Computed values

Task: estimate the optB88-vdW result for monoclinic ordered SnPtS3.5Se0.5 [#8] (under uniaxial strain of -1.5% in the [100] direction).
Answer: directionally averaged hole effective mass (harmonic mean) 0.809 m_0

Task: estimate the DFT-PBE result for monoclinic ordered PbS0.25Se0.5Te0.25 [#12] (uniaxial ε_[010] = +2%, ε_⊥ = 0).
Answer: directionally averaged hole effective mass (harmonic mean) 0.125 m_0, energy relative to the unstrained structure 2.977 meV/atom and uniaxial stress σ (positive in tension) 1.522 GPa

Task: estimate the DFT-PBE result for tetragonal Mo2LaLiO8 [#82] (remark: doubtful).
Answer: directionally averaged hole effective mass (harmonic mean) 2.263 m_0

Task: estimate the DFT-PBEsol result for MgZnO2 [P3m1] (-3% biaxial strain in the (10-10) plane, other dimensions held).
Answer: directionally averaged hole effective mass (harmonic mean) 1.201 m_0, energy relative to the unstrained structure 23.87 meV/atom and average in-plane normal stress (+ tensile, − compressive) -14.36 GPa

Q: What does DFT (LDA) give for tetragonal SnSrK2Cl6 [#123]?
A: The directionally averaged hole effective mass (harmonic mean) is 0.206 m_0.

Q: What does DFT (LDA) give for Cd3In2GeO8 [Cm] (-3% uniaxial strain along [100])?
A: The directionally averaged hole effective mass (harmonic mean) is 4.027 m_0, the energy relative to the unstrained structure is 5.564 meV/atom and the uniaxial stress σ (positive in tension) is -4.330 GPa.

Task: estimate the DFT-PBEsol result for monoclinic ordered In0.25Al0.75P0.25As0.75 [#6].
Answer: directionally averaged hole effective mass (harmonic mean) 0.230 m_0

Q: What does DFT (LDA) give for tetragonal SnTiCs4Cl12 [#123] (remark: doubtful)?
A: The directionally averaged hole effective mass (harmonic mean) is 1.490 m_0.

Q: What does DFT-PBEsol give for trigonal ordered Mg0.5Zn0.5Te [#156] (under biaxial strain of -1.2% in the (0001) plane)?
A: The directionally averaged hole effective mass (harmonic mean) is 0.304 m_0, the energy relative to the unstrained structure is 2.609 meV/atom and the average in-plane normal stress (+ tensile, − compressive) is -0.976 GPa.

Task: estimate the vdW-DF2 result for rhombohedral perovskite AlBiO3.
Answer: directionally averaged hole effective mass (harmonic mean) 1.549 m_0

Task: estimate the revPBE+D3(BJ) result for triclinic Si2Bi3PO14 [#1] (remark: doubtful).
Answer: directionally averaged hole effective mass (harmonic mean) 3.340 m_0

Q: What does DFT-PBEsol give for an ultrathin sheet of Bi2STe2 (remark: doubtful)?
A: The directionally averaged hole effective mass (harmonic mean) is 0.566 m_0.